DFT results

* Th4U3Tc3 [P63mc], spin-paired calculation: DFT-r2SCAN V/N 25 Å³/atom
* Ca4LaSbTe4 [I4/m]: DFT-HSE06 calculated direct gap Eg^dir 1.38 eV
* antifluorite beryllium carbide: r2SCAN+rVV10 K0 208 GPa
* Li2AlCrO4 [P2/c], double counting: following, kelvin: 600: PBEsol+DMFT at 600 K, paramagnetic paramagnetic DFT+DMFT gap 3.2 eV, maximum persistent local moment μ_loc (one Cartesian component, paramagnetic DMFT) 2.9 Bohr magnetons, maximum root-mean-square z component of the instantaneous local moment in DMFT 3.06 Bohr magnetons
* Na2Fe7F18 [P1]: r2SCAN+U calculated band gap 0.4 eV
* gallium germanium telluride (GaGeTe) [R-3m]: DFT-HSE06 calculated direct gap Eg^dir 0.87 eV
* CsCu3CdF12 [R-3m]: DFT-r2SCAN net magnetic moment μ 0.0 μB per atom
* thallium indium ditelluride (TlInTe2) [I-4m2]: r2SCAN+rVV10 net magnetic moment μ 0.0 μB per atom
* K2CuTaS4 [Fddd]: DFT-HSE06 V/N 27 Å³/atom
* AgI4Br5 [C2]: DFT-HSE06 calculated direct gap Eg^dir 1.80 eV
* matlockite-type CaIF [P4/nmm]: HSE06+D3 net magnetic moment μ 0.0 μB per atom
* MgRh3 [Pm-3m]: DFT-r2SCAN crystal density 9.74 g/cm³, decomposition energy ΔEd (compound minus competing phases) 71 meV atom⁻¹, atomisation energy per atom 4.70 eV per atom, DOS at the Fermi level 1.03 per eV per atom
* NaTiSe2 [R-3m]: DFT-r2SCAN calculated band gap 0.0 eV
* aluminium hydroxide (Al(OH)3) [P1]: r2SCAN+rVV10 crystal density 2.52 g/cm³, decomposition energy ΔEd (compound minus competing phases) 17 meV atom⁻¹, atomisation energy per atom 4.67 eV per atom [lab value: density = 2.42 g/cm³ (nordstrandite); Al(OH)3 (P21/c): cohesive energy = 716.42 kcal/mol (enthalpy of atomisation at 298.15 K)]
* Nd3Ta2N6 [I4/mmm]: DFT-r2SCAN heat of formation -1.6 eV per atom
* Bi2CoMnO6 [C2/c]: DFT-r2SCAN heat of formation -1.5 eV per atom
* Co3Al3Cr2O12 [R3]: r2SCAN+U crystal density 5.20 g/cm³, decomposition energy ΔEd (compound minus competing phases) 55 meV atom⁻¹
* Cs2OsO4Br2 [P1]: r2SCAN+rVV10 crystal density 4.22 g/cm³, atomisation energy per atom 4.15 eV per atom
* EuAuSi [P-6m2]: DFT-r2SCAN K0 73 GPa
* EuY2O4 [Fd-3m]: DFT-r2SCAN V/N 16 Å³/atom
* ordered Ca3W0.5Mo0.5O6 [R-3]: DFT-r2SCAN high-frequency dielectric constant ε∞ (r2SCAN) 3.86
* Pd5Cl14 [C2/m], gap: HSE06, wavelength: 589, thickness: 500: an independent-particle absorption spectrum (r2SCAN+rVV10, shifted to HSE06's gap) calculated absorption onset offset E_onset − Eg 0.03 eV, spread in the absorption edge across light polarizations 0.01 eV, linear absorption coefficient at a wavelength of 589 nm 67.79 per μm, theoretical maximum solar cell efficiency for a film 500 nm thick 28.3 %, Δn(589 nm) 2.182
* NaYb4O4F [I4/m]: DFT-r2SCAN V/N 14 Å³/atom
* lithium aluminum selenide (LiAlSe2) [I-42d]: DFT-PBE crystal density 3.36 g/cm³, decomposition energy ΔEd (compound minus competing phases) -81 meV atom⁻¹, atomisation energy per atom 3.67 eV per atom
* PrTiO3 [Pnma]: DFT-PBE heat of formation -3.1 eV per atom
* CeNi6In3 [P6/mmm]: DFT-PBE net magnetic moment μ 0.0 μB per atom
* cubic perovskite barium zirconate: PBE0 calculated direct gap Eg^dir 5.73 eV, crystal density 6.23 g/cm³, decomposition energy ΔEd (compound minus competing phases) -49 meV atom⁻¹ [lab value: smallest direct gap = 5.3 eV (cubic perovskite, Gamma-Gamma), density = 6.26 g/cm³ (cubic, theoretical density)]
* tetragonal bismuth oxide iodide [P4/nmm]: HSE06 with spin-orbit coupling HSE06+SOC band gap 1.89 eV, E_inv (HSE06, negative for inverted bands) 1.96 eV
* ScTaCo4Sn2 [P4/mmm]: DFT-r2SCAN net magnetic moment μ 0.5 μB per atom
* FeB-type MnB [Pnma]: DFT-PBE net magnetic moment μ 0.9 μB per atom [lab value: saturation moment per atom = 0.96 μB (extrapolated to 0 K)]
* Fe7Al [Im-3m], transition: Curie: PBE force theorem paramagnetic Curie temperature θp (force theorem) 1818 K, magnon bandwidth from the magnetic force theorem 748 meV, magnon stiffness calculated with the force theorem 373 meV Å²
* AlB2-type uranium diboride: DFT-PBE heat of formation -0.6 eV per atom [lab value: formation enthalpy = -161.5 kJ/mol, or -0.5579 eV/atom (298 K)]